DFT results

r²SCAN+rVV10 gives monoclinic KNaPuSe3 [P21/m] a ⟨q_Bader⟩(K) of 0.79 e, a ⟨q_Bader⟩(Na) of 0.86 e, a ⟨q_Bader⟩(Pu) of 1.82 e and a ⟨q_Bader⟩(Se) of -1.16 e.
DFT-r2SCAN predicts that monoclinic Sc6Te2Se [C2/m] has a single-crystal elastic constant C11 of 97.7 GPa, a single-crystal elastic constant C12 of 56.6 GPa, a single-crystal elastic constant C13 of 48.6 GPa, a single-crystal elastic constant C22 of 130 GPa, a single-crystal elastic constant C23 of 51.8 GPa and a single-crystal elastic constant C33 of 131 GPa.
r²SCAN shifted to the HSE06 gap gives Cu6SnWS8 [F-43m] an α_dir(589 nm) of 4.5 per μm and an ideal solar cell efficiency for a 0.5 μm thick absorber with direct absorption only of 29.4 %.
r²SCAN+rVV10 gives monoclinic La2Cl5 [P21/m] a shortest La–Cl bond length of 2.86 Å.